r2SCAN+rVV10 predicts that NO adsorbed on fluorinated rutile TiO2(110), with 5.2 terminal F and 5.2 bridging F per nm² (coverage 0.87 per nm², intact) (remark: the gap nearly closes, so it's sensitive to the cell and method; the surface is metastable, as it has a lower form) has a smallest interatomic distance between non-bonded adsorbate N and surface F atoms of 2.53 Å and a maximum adsorption-induced N–O bond length change of -0.031 Å.